First-principles data

## diamond cubic Si (space group #227), technetium interstitial (Tc_i), charge 0, spin 1/2, about D2d symmetry, nucleus: Si with 4 Si at 2.35 to 2.36 Å, 4.52 Å from the atom with the most spin, mean of 8 alike
PBEsol on HSE06 geometries results
remark: not a gapped ground state in this method; sensitive to the k-mesh
N↑ − N↓ in the atom's Voronoi cell: 0.007 electrons

## 3C-SiC (space group F-43m), interstitial N, 3C polytype, charge 0, spin 1/2, about C2v symmetry, nucleus: C with 4 Si at 1.85 to 1.89 Å, 2.79 Å from the atom with the most spin, mean of 4 alike
r²SCAN on HSE06 geometries results
N↑ − N↓ in the atom's Voronoi cell: 0.025 electrons